r2SCAN+rVV10 shifted to the HSE06 gap run on C6H11O5N [P1] finished: index of refraction at 589 nm for light polarized 27° from the c-axis = 1.56, refractive index at 589 nm for light polarized at 12° to a = 1.61, RI at 589 nm (vibration direction 34° from b) = 1.64